Computed values

Task: estimate the r2SCAN on HSE06 geometries result for the Ti-S pair (Ti_Al–S_N) in wurtzite aluminium nitride (charge 0, spin 1, about C3v symmetry, nucleus: Al with 4 N at 1.86 to 1.94 Å, 2.72 Å from the atom with the most spin, mean of 3 alike).
Answer: ²⁷Al quadrupolar coupling constant 2.62 MHz and Voronoi spin population of the atom 0.029 electrons